First-principles data

## trigonal Al3P2As (space group P3m1, No. 156)
MGGAC results
mean electron effective mass: 0.33 m_e

## monoclinic AuCuBa4O4Cl2 (space group C2/m, No. 12)
HISS results
mean electron effective mass: 0.78 m_e